UCuGe (P6̄m2), (112̄0) facet, 4.1 Å film by HSE06 (remark: doubtful: it includes the strain energy of another functional's geometry) → surface formation energy 1.57 J m⁻²
LaNi₂In (R3̄m), (112̄0) facet, 11.1 Å film by SCAN+rVV10 (remark: doubtful: it includes the strain energy of another functional's geometry) → surface formation energy 1.38 J m⁻²